Computed values

Formula & Symmetry & System & Theory & Remark & Result \\
\hline
monoclinic HfO$_{2}$ & P2$_{1}$/c & Nb–vacancy complex (Nb$_{\mathrm{Hf}}$–V$_{\mathrm{Hf}}$), charge -3, atom: Nb with 7 O at 1.81 to 2.40 Å, part of the defect & PBEsol ΔSCF on r2SCAN geometries & such values missed their lab check, which had only other elements & core-level Nb 3d binding-energy shift (relative to Nb on Hf's site at charge +1) -1.24 eV \\
Si$_{2}$CN$_{4}$ & Aea2 & substitutional Be on the C site (Be$_{\mathrm{C}}$) & G0W0@r2SCAN + r2SCAN relaxation energies & the host's gap may be too narrow; not converged with the cell's size; not checked against measurements & transition level above valence band (-1/-2) 3.65 eV \\